With r2SCAN+rVV10, we obtain for a free-standing (001) slab of monoclinic (P21/c) Hf0.5Zr0.5O2 with 6 cation layers (hafnium and zirconium occupying alternate planes, 1 H2O added to each face of the 27 Å² cell) (remark: this method missed its lab check) a surface energy σ (mean of both faces, relative to the crystal and free H2O at 0 K) of 0.58 J m-2 and a binding energy per adsorbed H2O relative to the pristine film (negative for favorable binding) of -2.227 eV. Calculations on a free-standing (100) slab of monoclinic (P21/c) ZrO2 with 5 cation layers (clean surface) with r2SCAN on r2SCAN+rVV10 geometries (remark: not checked against measurements) yield a surface energy σ (mean of both faces) of 1.95 J m-2, an energy measured from that of the bulk P21/c monoclinic structure of 674.9 meV per cation and a vacuum-level difference ΔE_vac between the two sides (absolute value) of 0.27 eV. With r2SCAN+rVV10, we obtain for an unsupported (101) nanosheet comprising 5 cationic layers of t-HfO2 (P42/nmc) (indices referred to a 3.6 × 3.6 × 5.2 Å cell, 1 × (2 N substituting for 3 O) per 45 Å² surface cell on each side) (remark: not checked against measurements; it may have no barrier to the lower form; only metastable) a surface energy σ (mean of both faces, relative to the crystal and free NH3 and H2O at 0 K) of 3.45 J m-2, a ΔE vs. bulk m-phase (P21/c) and free NH3 and H2O at 0 K of 1091.6 meV per cation, a reaction energy per 3 O replaced by 2 N in the bare film, consuming NH3 and releasing H2O (negative if favorable) of 5.294 eV, an excess energy over the most stable geometry identified for the same slab of 43 meV per cation, a vacuum-level difference ΔE_vac between the two sides (absolute value) of 0.00 eV and a shift in bulk-based ionization potential from the bare-slab value (averaged over both surfaces) of -0.50 eV.